PBEsol ΔSCF on r²SCAN+rVV10 geometries run on amorphous HfO2 with 6.7 OH per nm², Hf atom (in C6H17HfN2O; bonded to O and 2 N, and to 3 O of the surface) of the adsorbed product of the step O-Hf(NEtMe)3* + H2O → O-Hf(NEtMe)2(OH)* + HNEtMe (earlier: Hf(NEtMe)4 binds at O-H and loses NEtMe as HNEtMe), coverage 0.84 per nm² (remark: its lab check passed, but had no case like this; one small patch, and a learned potential made the glass; the product may have lower forms; less sure for a transition metal in a compound) finished: core-level Hf 4f7/2 binding-energy shift (relative to the substrate's own line) = -0.61 eV